First-principles data

MnFe₂Co₂(010) slab (Fmmm), 7.9 Å slab by MACE-MPA-0 (machine-learned potential) → surface energy γ 2.39 J/m²